Formula  Theory  Remark  Adatom adsorption energy, E_ads = E(slab+atom) − E(slab) − E(atom) [eV]
lone Pd adatom on a single pseudomorphic Pd layer supported on Cu(111)  RPBE  the same calculation in r2SCAN+rVV10 missed its lab check on metal adatoms; the adatom is metastable, as it's lower once it enters or rearranges the surface; the added element's arrangement is assumed  -1.999